Calculated properties

O5Ta2 (Pmmn)
functional: PW91
calculated electronic band gap: 2.08 eV
observed: O5Ta2 (phase not stated): band gap = 4.0 eV (approximate)